Calculated properties

Formula  Space group  Case  Method  Remark  Result
AlBNP  Pmm2  -3% biaxial strain in the (010) plane  LDA  doubtful  ΔE vs. the undeformed cell 11.30 meV atom⁻¹
ordered Si0.5Sn0.5  P63mc  -1.5% biaxial strain in the (0001) plane, other dimensions held  r2SCAN+D3(BJ)+SOC  -  ΔE vs. the undeformed cell 6.570 meV atom⁻¹; average in-plane normal stress (+ tensile, − compressive) -2.704 GPa
ilmenite-type ZnGeO3  R-3  +1.5% biaxial strain in the (11-20) plane  rigid-ion Morse (force field)  -  ΔE vs. the undeformed cell 4.728 meV atom⁻¹; average in-plane normal stress (+ tensile, − compressive) 5.040 GPa
ordered YScSe1.5S0.5  Pm  -1% biaxial strain in the (001) plane  PET-OMat-S (machine-learned potential)  -  ΔE vs. the undeformed cell 1.751 meV atom⁻¹; average in-plane normal stress (+ tensile, − compressive) -1.261 GPa
ordered Cd0.75Zn0.25S0.75Te0.25  P3m1  -1.5% biaxial strain in the (0001) plane  PBEsol  -  ΔE vs. the undeformed cell 3.228 meV atom⁻¹; average in-plane normal stress (+ tensile, − compressive) -1.378 GPa
In3Ga2P2Sb3  C2  -1.6% biaxial strain in the (010) plane  r2SCAN+D3(BJ)  -  ΔE vs. the undeformed cell 4.041 meV atom⁻¹; average in-plane normal stress (+ tensile, − compressive) -1.464 GPa
SrZn2F6  C2/m  +2.4% biaxial strain in the (001) plane, other dimensions held  vdW-DF-cx  -  ΔE vs. the undeformed cell 7.389 meV atom⁻¹; average in-plane normal stress (+ tensile, − compressive) 3.280 GPa
Zr3S2Se4  P-3m1  -2% biaxial strain in the (0001) plane  rVV10  -  ΔE vs. the undeformed cell 8.977 meV atom⁻¹; average in-plane normal stress (+ tensile, − compressive) -2.859 GPa
ordered Al1.5In0.5S3  Cm  +3% biaxial strain in the (001) plane  MACE-MPA-0 (machine-learned potential)  -  ΔE vs. the undeformed cell 9.811 meV atom⁻¹; average in-plane normal stress (+ tensile, − compressive) 1.899 GPa
magnesium cadmium zinc selenide (MgCd3Zn2Se6)  P3m1  +2.4% biaxial strain in the (11-20) plane, other dimensions held  PBEsol  -  ΔE vs. the undeformed cell 10.97 meV atom⁻¹; average in-plane normal stress (+ tensile, − compressive) 2.698 GPa
ordered CdSn0.5Ge0.5P2  I-4  +3.6% biaxial strain in the (100) plane, other dimensions held  r²SCAN  -  ΔE vs. the undeformed cell 27.40 meV atom⁻¹; average in-plane normal stress (+ tensile, − compressive) 4.696 GPa
fluorite-type Ga2Pt  -  +1% uniaxial strain along [001]  SevenNet-0 (machine-learned potential)  -  ΔE vs. the undeformed cell -0.137 meV atom⁻¹; axial stress under uniaxial loading (tensile positive) -0.192 GPa
ordered Cd0.4Zn0.6Te  I-4m2  +2.4% shear strain between [100] and [001]  MACE-MPA-0 (machine-learned potential)  -  ΔE vs. the undeformed cell 1.291 meV atom⁻¹; σ_shear 0.531 GPa
cubic distrontium silicide  Fm-3m  -1.6% biaxial strain in the (001) plane  GAM  -  ΔE vs. the undeformed cell 5.419 meV atom⁻¹; average in-plane normal stress (+ tensile, − compressive) -1.238 GPa
ordered Sc0.5Ga0.5N  R-3m  -2% uniaxial strain along [0001]  PBEsol  -  ΔE vs. the undeformed cell 5.146 meV atom⁻¹; axial stress under uniaxial loading (tensile positive) -7.756 GPa
D019 GaFe3  -  -0.8% biaxial strain in the (10-10) plane  HSE06  doubtful  ΔE vs. the undeformed cell 1.209 meV atom⁻¹; average in-plane normal stress (+ tensile, − compressive) -2.002 GPa